| Crystal | Symmetry | System | Theory | Lattice constant a [Å] | Lattice constant c [Å] | Density [g/cm³] | Mean distance to the nearest neighbour [Å] | Shortest distance from Nb to its first shell of neighbours [Å] | Longest distance from Nb to its first shell of neighbours [Å] |
|---|---|---|---|---|---|---|---|---|---|
| NbHfZrN3 | P3m1, trigonal | -2.25% biaxial strain in the (0001) plane | r2SCAN meta-GGA | 3.122 | 7.946 | 10.02 | 2.216 | 2.213 | 2.249 |